Computed values

Formula & Case & Functional & Remark & Ga 1s BE shift (initial state only) vs. mean Ga BE of the defect-free film [eV] & Ga 1s BE shift (initial state only, same atom, defective minus pristine) [eV] \\
\hline
amorphous In-Ga-O with In:Ga = 1:1 & Ga atom (bonded to 5 O; 3.33 Å from the defect) at interstitial H (charge -1; as H on metal; nearest metals In at 1.8 Å, In at 2.2 Å, In at 2.5 Å, Ga at 3.0 Å and Ga at 3.2 Å) & r2SCAN & not checked against measurements; a learned potential made the glass; usually not the lowest form at this charge; without the cell's charged background, about 0.2 eV higher per unit of positive charge; with the core hole its sign may differ & -0.07 & -0.05 \\